tetragonal MgRb₂Cl₂Br₂ (I4/mmm, tetragonal)
functional: SevenNet-0+D3(BJ) (machine-learned potential)
heat of formation: -2.05 eV/atom

orthorhombic Ni₃Ru₄Mo (Pmm2, orthorhombic)
functional: rev-vdW-DF2
density of states within about 0.4 eV of the Fermi energy: 1.173 states/eV per atom

tetragonal CdSiN₂ (I-42d, tetragonal), (110)-oriented surface, slab thickness = 16.9 Å
functional: HSE06
avg. NN distance r_NN: 1.849 angstrom
slab thickness between the outermost nuclei: 15.92 angstrom
shortest interatomic distance: 1.640 angstrom

TaOCl2Br (C2/m), Se substituting for Cl (2-fold site), 1 in 12
functional: LDA
net μ_spin per cell: 1 Bohr magnetons
maximum local spin moment: 0.725 Bohr magnetons

monoclinic Al₂Ca₆O (C2/m, monoclinic), neutral native O interstitial, 36-atom cell, μ_i = μ_i(pure element)
functional: MACE-MPA-0 (machine-learned potential)
remark: doubtful
formation energy E_f: -6.63 eV

monoclinic In₄ZnBa (P2₁/m, monoclinic), Eu-for-Ba substitution, 1 of 4 replaced
functional: r2SCAN
density of states within about 0.4 eV of the Fermi energy: 0.469 states/eV per atom
spin polarization P close to the Fermi level: 18.91 %
net μ_spin per cell: 7 Bohr magnetons
maximum local spin moment: 6.952 Bohr magnetons

rhombohedral AlScGa₂O₆ (R3, rhombohedral)
functional: r2SCAN
density: 5.146 g/cc
avg. NN distance r_NN: 1.926 angstrom
cell parameter a: 5.023 angstrom
c-axis lattice parameter: 13.62 angstrom
mean Al–neighbor distance (6 nearest neighbors): 1.925 angstrom
mean Sc–neighbor distance (6 nearest neighbors): 2.113 angstrom

hexagonal SnV (P6/mmm, hexagonal), (10-10)-oriented surface, slab thickness = 12.5 Å
functional: r²SCAN+SOC
density of states within about 0.2 eV of the Fermi energy: 0.652 states/eV per atom